[r2SCAN] rhombohedral Ba2BiInO6 [R-3]: r2SCAN electronic dielectric constant = 5.53
[r2SCAN] LiGe2N3 [Cmc21]: r2SCAN electronic dielectric constant = 4.82
[r2SCAN] ThSiO4 [I41/amd]: r2SCAN electronic dielectric constant = 3.51
[r2SCAN] KI [Fm-3m]: r2SCAN electronic dielectric constant = 2.78 [experimental value: electronic permittivity 2.69 (NaCl type)]
[r2SCAN] α-LiFeO2-type lithium indium oxide: r2SCAN electronic dielectric constant = 3.97
[r2SCAN] rhombohedral calcium orthoborate [R-3c]: r2SCAN electronic dielectric constant = 3.01
[r2SCAN] rhombohedral AgCdInS3 [R3m]: r2SCAN electronic dielectric constant = 7.34
[r2SCAN] cubic CsSnBr3 [Pm-3m]: r2SCAN electronic dielectric constant = 6.82
[r2SCAN] AcScO3 [R-3c]: r2SCAN electronic dielectric constant = 4.54
[r2SCAN] rhombohedral Si5O(AsO4)6 [R-3]: r2SCAN electronic dielectric constant = 2.70
[r2SCAN] monoclinic Li3AgCl4 [Cm]: r2SCAN electronic dielectric constant = 2.43
[r2SCAN] LiSi5BO12 [C2221]: r2SCAN electronic dielectric constant = 1.80
[r2SCAN] hexagonal LuAP [P63/mmc]: r2SCAN electronic dielectric constant = 3.59
[r2SCAN] tetragonal YBi3(AsO4)4 [P-4]: r2SCAN electronic dielectric constant = 4.64
[r2SCAN] cubic ordered Cs0.75Rb0.25H [Im-3m]: r2SCAN electronic dielectric constant = 3.35
[r2SCAN] LiLuO2 [I41/amd]: r2SCAN electronic dielectric constant = 3.65
[r2SCAN] rhombohedral CsLaSe2 [R-3m]: r2SCAN electronic dielectric constant = 4.83
[r2SCAN] scheelite-type PbWO4 [I41/a]: r2SCAN electronic dielectric constant = 4.57 [experimental value: electronic permittivity 4.3 (single crystal, in the basal plane, 293 K, infrared reflectivity oscillator fit)]
[r2SCAN] orthorhombic K2NaAlP2 [Ibam]: r2SCAN electronic dielectric constant = 5.21
[r2SCAN] La(OH)2Cl [P21/m]: r2SCAN electronic dielectric constant = 3.36
[r2SCAN] triclinic sodium orthoplumbate [P-1]: r2SCAN electronic dielectric constant = 3.19
[r2SCAN] cadmium gallate spinel: r2SCAN electronic dielectric constant = 4.11
[r2SCAN] thiogallate-type cadmium aluminum selenide: r2SCAN electronic dielectric constant = 5.61
[r2SCAN] tetragonal copper(I) perrhenate [I-4]: r2SCAN electronic dielectric constant = 5.22
[r2SCAN] SrYScO4 [P4122]: r2SCAN electronic dielectric constant = 3.66
[r2SCAN] orthorhombic Sr2HfO4 [Pbca]: r2SCAN electronic dielectric constant = 3.76
[r2SCAN] trigonal HfBrCl [P-3m1]: r2SCAN electronic dielectric constant = 8.76
[r2SCAN] rhombohedral ordered Na0.2Li0.8Cl [R-3m]: r2SCAN electronic dielectric constant = 2.73
[r2SCAN] glaserite-type Na2BaMg(PO4)2 [P-3m1]: r2SCAN electronic dielectric constant = 2.68
[r2SCAN] trigonal ordered Ga0.25Al0.75As [P3m1]: r2SCAN electronic dielectric constant = 8.74
[r2SCAN] trigonal MgZrTeO6 [P321]: r2SCAN electronic dielectric constant = 3.90
[r2SCAN] monoclinic TlPb2O2Cl3 [C2/m]: r2SCAN electronic dielectric constant = 4.84